| formula | symmetry | functional | result |
|---|---|---|---|
| SmAg(C2O4)(SO4)·2H2O | P21/c | r2SCAN+rVV10 | energy of formation -1.6 eV per atom |
| Pb2As2S5 | P21 | r2SCAN | mean Bader charge (Pb) 1.12 e; mean Bader charge (As) 0.86 e; mean Bader charge (S) -0.79 e |